Calculated properties

1. Ga3CuNi2 (P-3m1): r²SCAN wavenumber of the lowest-lying optical phonon at the Brillouin zone centre (negative if imaginary) 88.73 1/cm
2. AlCu2Y (R-3m): GGA-PBEsol wavenumber of the lowest-lying optical phonon at the Brillouin zone centre (negative if imaginary) 119.7 1/cm, phonon resistivity ρph perpendicular to c at T = 300 K 11.70 μΩ-cm, c-axis resistivity due to electron-phonon scattering at 300 K 27.23 μΩ-cm, e-ph coupling constant 0.300, electron mean free path (EMFP) at 300 K 9.932 nm
3. Ni6AlSi (P4/mmm): GGA-PBEsol wavenumber of the lowest-lying optical phonon at the Brillouin zone centre (negative if imaginary) 151.5 1/cm
4. NiCu3Al4 (P4/mmm): r²SCAN wavenumber of the lowest-lying optical phonon at the Brillouin zone centre (negative if imaginary) 103.4 1/cm
5. Rb4Pt2S2TeSe (Cm): PET-OMAD-S (machine-learned potential) wavenumber of the lowest-lying optical phonon at the Brillouin zone centre (negative if imaginary) 45.97 1/cm
6. Mn4Fe (I4/m), at 6 GPa: MACE-MPA-0 (machine-learned potential) wavenumber of the lowest-lying optical phonon at the Brillouin zone centre (negative if imaginary) 153.4 1/cm
7. ordered LaSn0.25Ge0.75 (Cm): r²SCAN wavenumber of the lowest-lying optical phonon at the Brillouin zone centre (negative if imaginary) 61.34 1/cm
8. AuAgTe2 (C2/m): r²SCAN wavenumber of the lowest-lying optical phonon at the Brillouin zone centre (negative if imaginary) 35.32 1/cm
9. PtTiS3Se (P3m1), -1.6% biaxial strain in the (0001) plane: rVV10 wavenumber of the lowest-lying optical phonon at the Brillouin zone centre (negative if imaginary) 33.53 1/cm
10. NiCo2RuSi8 (P4/mmm): GGA-PBEsol wavenumber of the lowest-lying optical phonon at the Brillouin zone centre (negative if imaginary) 138.4 1/cm
11. ordered In0.4Ga0.6P0.6As0.4 (R3m), +1.5% biaxial strain in the (11-20) plane, other dimensions held: r²SCAN wavenumber of the lowest-lying optical phonon at the Brillouin zone centre (negative if imaginary) 40.59 1/cm
12. Zr3S2Se4 (P-3m1): r²SCAN+D3(BJ) wavenumber of the lowest-lying optical phonon at the Brillouin zone centre (negative if imaginary) 21.40 1/cm